First-principles data

Calculations on BaHfSb2O8 (space group P-3m1) with DFT-PBEsol yield a Voigt–Reuss–Hill shear modulus of 23.66 GPa, a Young's modulus (Voigt–Reuss–Hill average) of 63.02 GPa, a C11 of 119.8 GPa, a C12 of 74.46 GPa and a C13 of 25.78 GPa. With EAM (force field), we obtain for Ag3Cu (space group Pmmn) a Voigt–Reuss–Hill shear modulus of 32.85 GPa, a Young's modulus (Voigt–Reuss–Hill average) of 89.88 GPa, a Voigt-Reuss-Hill Poisson ratio ν_VRH of 0.368, a polycrystalline longitudinal sound velocity of 3.967 km/s, a polycrystalline shear wave velocity of 1.814 km/s and a Debye temperature ΘD from the average sound velocity of 241.1 K. With SevenNet-l3i5 (machine-learned potential), we obtain for Zr4B2SbS (space group P-6m2) a Voigt–Reuss–Hill shear modulus of 61.43 GPa, a Young's modulus (Voigt–Reuss–Hill average) of 159.4 GPa, a C11 of 191.3 GPa, a C12 of 91.23 GPa, a C13 of 98.99 GPa and a C33 of 223.7 GPa. Calculations on Ca2CoPtN (space group P4/mmm) with PET-OMat-S (machine-learned potential) yield a Voigt–Reuss–Hill shear modulus of 44.04 GPa, a Young's modulus (Voigt–Reuss–Hill average) of 113.3 GPa, a C11 of 137.7 GPa, a C12 of 32.26 GPa, a C13 of 50.14 GPa and a C33 of 326.8 GPa. Calculations on LiCuSnTe3 (space group P21/m) with PET-OMAD-S (machine-learned potential) yield a Voigt–Reuss–Hill shear modulus of 14.91 GPa, a Young's modulus (Voigt–Reuss–Hill average) of 38.66 GPa, a Voigt-Reuss-Hill Poisson ratio ν_VRH of 0.297, a polycrystalline longitudinal sound velocity of 2.909 km/s, a polycrystalline shear wave velocity of 1.564 km/s and a Debye temperature ΘD from the average sound velocity of 175.5 K. Calculations on Sc2In3AlN6 (space group P3m1) with DFT (r2SCAN) yield a Voigt–Reuss–Hill shear modulus of 124.3 GPa, a Young's modulus (Voigt–Reuss–Hill average) of 310.3 GPa, a C11 of 388.7 GPa, a C12 of 132.0 GPa and a C13 of 96.89 GPa. With DFT-PBEsol, we obtain for Mg3Hg3Se4Te2 (space group P3m1) a Voigt–Reuss–Hill shear modulus of 13.29 GPa, a Young's modulus (Voigt–Reuss–Hill average) of 36.28 GPa, a C11 of 68.29 GPa, a C12 of 37.27 GPa, a C13 of 30.71 GPa and a C33 of 68.38 GPa. With CHGNet 0.3.0 (machine-learned potential), we obtain for NaCl-type thorium mononitride a Voigt–Reuss–Hill shear modulus of 56.16 GPa, a Young's modulus (Voigt–Reuss–Hill average) of 154.4 GPa, a C11 of 285.7 GPa, a C12 of 164.7 GPa, a C44 of 53.45 GPa and a Voigt-Reuss-Hill Poisson ratio ν_VRH of 0.374. With PET-OMAD-S (machine-learned potential), we obtain for Hf3MoC4 (space group I4/mmm) a Voigt–Reuss–Hill shear modulus of 155.9 GPa, a Young's modulus (Voigt–Reuss–Hill average) of 386.6 GPa, a C11 of 544.5 GPa, a C12 of 105.6 GPa, a C13 of 96.06 GPa and a C33 of 543.3 GPa. With MACE-MPA-0 (machine-learned potential), we obtain for Sn4PbCdSe6 (space group C2/m) a Voigt–Reuss–Hill shear modulus of 18.11 GPa, a Young's modulus (Voigt–Reuss–Hill average) of 47.89 GPa, a Voigt-Reuss-Hill Poisson ratio ν_VRH of 0.322, a polycrystalline longitudinal sound velocity of 3.283 km/s, a polycrystalline shear wave velocity of 1.682 km/s and a Debye temperature ΘD from the average sound velocity of 186.0 K. With Stillinger-Weber (force field), we obtain for Cd4STe3 (space group P3m1) a Voigt–Reuss–Hill shear modulus of 23.11 GPa, a Young's modulus (Voigt–Reuss–Hill average) of 59.50 GPa, a C11 of 78.69 GPa, a C12 of 32.33 GPa, a C13 of 28.54 GPa and a C33 of 83.54 GPa. With MACE-MPA-0 (machine-learned potential), we obtain for V7Co (space group Pm-3) a Voigt–Reuss–Hill shear modulus of 50.35 GPa, a Young's modulus (Voigt–Reuss–Hill average) of 136.4 GPa, a C11 of 243.8 GPa, a C12 of 112.1 GPa, a C44 of 42.02 GPa and a Voigt-Reuss-Hill Poisson ratio ν_VRH of 0.354. Calculations on La3RuAl (space group Fmmm) with PET-OMat-S (machine-learned potential) yield a Voigt–Reuss–Hill shear modulus of 14.53 GPa, a Young's modulus (Voigt–Reuss–Hill average) of 39.73 GPa, a Voigt-Reuss-Hill Poisson ratio ν_VRH of 0.367, a polycrystalline longitudinal sound velocity of 3.233 km/s, a polycrystalline shear wave velocity of 1.480 km/s and a Debye temperature ΘD from the average sound velocity of 164.9 K. Calculations on NaGaP (space group C2/m) with DFT-PBEsol yield a Voigt–Reuss–Hill shear modulus of 19.33 GPa, a Young's modulus (Voigt–Reuss–Hill average) of 50.25 GPa, a Voigt-Reuss-Hill Poisson ratio ν_VRH of 0.300, a polycrystalline longitudinal sound velocity of 4.568 km/s and a polycrystalline shear wave velocity of 2.443 km/s. Calculations on Rb5RhTeO2 (space group P4/mmm) with DFT-PBEsol yield a Voigt–Reuss–Hill shear modulus of 10.30 GPa, a Young's modulus (Voigt–Reuss–Hill average) of 26.63 GPa, a C11 of 38.38 GPa, a C12 of 7.96 GPa, a C13 of 12.85 GPa and a C33 of 51.53 GPa. Calculations on Ba2Cd4Si3GeO14 (space group Pm) with MACE-MPA-0 (machine-learned potential) yield a Voigt–Reuss–Hill shear modulus of 18.92 GPa, a Young's modulus (Voigt–Reuss–Hill average) of 52.01 GPa, a Voigt-Reuss-Hill Poisson ratio ν_VRH of 0.374, a polycrystalline longitudinal sound velocity of 4.553 km/s, a polycrystalline shear wave velocity of 2.039 km/s and a Debye temperature ΘD from the average sound velocity of 267.4 K. Calculations on BaBi2S4 (space group Cmcm) with PET-MAD-S 1.6 (machine-learned potential) yield a Voigt–Reuss–Hill shear modulus of 21.25 GPa, a Young's modulus (Voigt–Reuss–Hill average) of 56.44 GPa, a Voigt-Reuss-Hill Poisson ratio ν_VRH of 0.328, a polycrystalline longitudinal sound velocity of 3.764 km/s, a polycrystalline shear wave velocity of 1.905 km/s and a Debye temperature ΘD from the average sound velocity of 210.2 K. Calculations on CsAcTe2 (space group P63/mmc) with DFT-PBEsol yield a Voigt–Reuss–Hill shear modulus of 13.27 GPa, a Young's modulus (Voigt–Reuss–Hill average) of 33.79 GPa, a C11 of 41.20 GPa, a C12 of 17.19 GPa and a C13 of 16.82 GPa. Calculations on Ti7Ni (space group I4/mmm) with MEAM (force field) (remark: doubtful: it relaxed to a cell whose proportions differ from the given one's by over 8%) yield a Voigt–Reuss–Hill shear modulus of 84.82 GPa, a Young's modulus (Voigt–Reuss–Hill average) of 185.4 GPa, a C11 of 465.1 GPa, a C12 of -4.20 GPa, a C13 of -63.66 GPa and a C33 of 152.1 GPa. With DFT-PBEsol, we obtain for Cd2Zn4SeTe5 (space group P3m1) a Voigt–Reuss–Hill shear modulus of 19.89 GPa, a Young's modulus (Voigt–Reuss–Hill average) of 52.48 GPa, a C11 of 77.34 GPa, a C12 of 33.45 GPa and a C13 of 31.00 GPa. With DFT (r2SCAN), we obtain for Cs3Cu2I (space group P4/mmm) a Voigt–Reuss–Hill shear modulus of 4.64 GPa, a Young's modulus (Voigt–Reuss–Hill average) of 11.97 GPa, a C11 of 20.86 GPa, a C12 of 7.87 GPa, a C13 of 1.84 GPa and a C33 of 21.45 GPa. Calculations on Co2PtCu (space group Pmmm) with PET-OMat-S (machine-learned potential) yield a Voigt–Reuss–Hill shear modulus of 81.65 GPa, a Young's modulus (Voigt–Reuss–Hill average) of 213.4 GPa, a Voigt-Reuss-Hill Poisson ratio ν_VRH of 0.307, a polycrystalline longitudinal sound velocity of 4.837 km/s, a polycrystalline shear wave velocity of 2.553 km/s and a Debye temperature ΘD from the average sound velocity of 366.4 K. With SevenNet-l3i5 (machine-learned potential), we obtain for YScCO (space group P63mc) a Voigt–Reuss–Hill shear modulus of 58.79 GPa, a Young's modulus (Voigt–Reuss–Hill average) of 151.8 GPa, a C11 of 192.6 GPa, a C12 of 68.25 GPa, a C13 of 83.22 GPa and a C33 of 244.8 GPa. With DFT (LDA), we obtain for B4As3P (space group P-43m) a Voigt–Reuss–Hill shear modulus of 141.2 GPa, a Young's modulus (Voigt–Reuss–Hill average) of 325.1 GPa, a C11 of 306.0 GPa, a C12 of 80.15 GPa and a C44 of 163.9 GPa. With PET-OMAD-S (machine-learned potential), we obtain for HfScZn4 (space group P63mc) a Voigt–Reuss–Hill shear modulus of 52.01 GPa, a Young's modulus (Voigt–Reuss–Hill average) of 132.5 GPa, a C11 of 170.6 GPa, a C12 of 60.38 GPa, a C13 of 62.76 GPa and a C33 of 165.8 GPa. Calculations on FeAg2Cu3Sn6 (space group P3m1) with PET-OMat-S (machine-learned potential) yield a Voigt–Reuss–Hill shear modulus of 18.40 GPa, a Young's modulus (Voigt–Reuss–Hill average) of 50.37 GPa, a C11 of 80.51 GPa, a C12 of 58.09 GPa, a C13 of 51.25 GPa and a C33 of 93.70 GPa. With PET-OMat-S (machine-learned potential), we obtain for Fe3CoPt4Ni4 (space group Pmm2) a Voigt–Reuss–Hill shear modulus of 97.53 GPa, a Young's modulus (Voigt–Reuss–Hill average) of 225.8 GPa, a Voigt-Reuss-Hill Poisson ratio ν_VRH of 0.158, a polycrystalline longitudinal sound velocity of 4.234 km/s, a polycrystalline shear wave velocity of 2.700 km/s and a Debye temperature ΘD from the average sound velocity of 377.3 K. Calculations on Rb2CdPbTe4 (space group I-42m) with PET-OMAD-S (machine-learned potential) yield a Voigt–Reuss–Hill shear modulus of 6.77 GPa, a Young's modulus (Voigt–Reuss–Hill average) of 18.00 GPa, a C11 of 28.42 GPa, a C12 of 13.00 GPa, a C13 of 9.20 GPa and a C33 of 40.13 GPa. With DFT (r2SCAN), we obtain for Ga2Al4As5P (space group P3m1) a Voigt–Reuss–Hill shear modulus of 46.05 GPa, a Young's modulus (Voigt–Reuss–Hill average) of 115.3 GPa, a C11 of 145.6 GPa, a C12 of 51.07 GPa and a C13 of 34.46 GPa. Calculations on Ti2Ta3Si4 (space group P21/c) with PET-OMat-S (machine-learned potential) yield a Voigt–Reuss–Hill shear modulus of 94.79 GPa, a Young's modulus (Voigt–Reuss–Hill average) of 240.1 GPa, a Voigt-Reuss-Hill Poisson ratio ν_VRH of 0.266, a polycrystalline longitudinal sound velocity of 5.832 km/s, a polycrystalline shear wave velocity of 3.291 km/s and a Debye temperature ΘD from the average sound velocity of 434.1 K. With PET-OMat-S (machine-learned potential), we obtain for YCu4Ga (space group Cmmm) a Voigt–Reuss–Hill shear modulus of 44.07 GPa, a Young's modulus (Voigt–Reuss–Hill average) of 115.5 GPa, a Voigt-Reuss-Hill Poisson ratio ν_VRH of 0.310, a polycrystalline longitudinal sound velocity of 4.642 km/s, a polycrystalline shear wave velocity of 2.435 km/s and a Debye temperature ΘD from the average sound velocity of 326.1 K. With PET-OMat-S (machine-learned potential), we obtain for Ag2ZnGeSe3Te (space group Cm) a Voigt–Reuss–Hill shear modulus of 16.14 GPa, a Young's modulus (Voigt–Reuss–Hill average) of 43.33 GPa, a Voigt-Reuss-Hill Poisson ratio ν_VRH of 0.343, a polycrystalline longitudinal sound velocity of 3.502 km/s, a polycrystalline shear wave velocity of 1.714 km/s and a Debye temperature ΘD from the average sound velocity of 190.7 K.